DFT results

Q: What does PBEsol ΔSCF on r²SCAN+rVV10 geometries give for a C atom (in C6H10; bonded to 2 H and 2 C; one of 2 alike) of reacted 3-hexyne (turned into C6H10Cl (with Cl from the slab, on Si)) on Si(100)-(2×1), with one Cl on each dimer atom (coverage 0.85 per nm²) (remark: not checked against measurements; other products may be lower)?
A: The core-level C 1s binding-energy shift (relative to C bonded to 2 H and 2 C in gaseous hexyne) is -1.26 eV.

Q: What does PBEsol ΔSCF on r²SCAN+rVV10 geometries give for a C atom (bonded to H and 2 C) of intact adsorbed acetylacetone (enol) on amorphous HfO₂ with 6.7 OH groups/nm² (coverage = 0.84/nm2) (remark: not checked against measurements; one small patch, and a learned potential made the glass)?
A: The C 1s core-level shift with respect to the C bound to H and 2 C atoms in gaseous Hacac is -0.58 eV.